A sheet of ZrS2 (on the lattice of ZrSe2) was studied in hybrid DFT (HSE06), where its ionisation energy equals 7.14 eV.